NbVW2 in F-43m; HSEsol; density of states N(E) averaged over approximately EF ± 0.2 eV: 0.691 states/eV per atom; average Fermi velocity: 6.747 10⁵ m/s; Hill shear modulus: 48.35 GPa; isotropic Young's modulus in the Voigt–Reuss–Hill (VRH) scheme: 136.9 GPa; elastic constant C11: 415.9 GPa; elastic constant C12: 200.2 GPa
L12 Ni3Ge; rSCAN (remark: doubtful: the average over energy may be far from the value at the Fermi level itself, and can even change the other way); density of states N(E) averaged over approximately EF ± 0.2 eV: 0.576 states/eV per atom
AgRu7 in P4/mmm; r2SCAN; density of states N(E) averaged over approximately EF ± 0.2 eV: 0.990 states/eV per atom
MoS3 (molybdenum(VI) sulfide) in Imma, +1% isotropic strain within the (001) plane; HSE06; density of states N(E) averaged over approximately EF ± 0.2 eV: 0.511 states/eV per atom; total energy per atom referenced to zero strain: 2.205 meV per atom; mean in-plane stress σ∥ (positive = tensile): 1.993 GPa
Sc3S2 in R-3m, under uniaxial strain of +2.4% in the [0001] direction; SCAN+rVV10; density of states N(E) averaged over approximately EF ± 0.2 eV: 0.846 states/eV per atom
hexagonal Pd2Ge in P-62m, -3% isotropic strain within the (0001) plane; HSE06; density of states N(E) averaged over approximately EF ± 0.2 eV: 0.171 states/eV per atom; total energy per atom referenced to zero strain: 14.40 meV per atom; mean in-plane stress σ∥ (positive = tensile): -5.014 GPa
BaCuInSi2 in I-4m2; MS-B86bl; density of states N(E) averaged over approximately EF ± 0.2 eV: 0.193 states/eV per atom
WNbCN in Pmma, at the lattice parameters of TaNbCN; r2SCAN+rVV10; density of states N(E) averaged over approximately EF ± 0.2 eV: 0.246 states/eV per atom